Computed values

[PET-OMat-S (machine-learned potential)] ScGeSbSe4 (Cmme): B0 = 52 GPa
[WC] ordered PbZr0.5Hf0.5O3 (R3m): CBM effective mass = 0.35 m₀